Computed values

a-InGaZnO4 (low density, 5.53 g/cc), O atom (of a hydroxyl; neighbours Ga at 1.91 Å (which has 4 O), Zn at 2.01 Å (4 O), In at 2.41 Å (6 O); H at 0.996 Å; 1.0 Å from the defect) at interstitial H (charge +1; as a hydroxyl; nearest metals Zn at 2.4 Å, Ga at 2.5 Å, Ga at 2.5 Å, In at 2.6 Å and In at 3.0 Å), 1 eV line broadening, absolute energy scale set by the measured peak of ZnO | LAK with a full core hole on r2SCAN geometries (remark: not checked against measurements; a learned potential made the glass) | O K-edge XAS peak cross-section (1st of 3 peaks) 0.82 Mb | O K-edge XAS peak cross-section (peak 2 of 3) 1.55 Mb | σ_peak (O K-edge XAS, peak 3 of 3) 0.92 Mb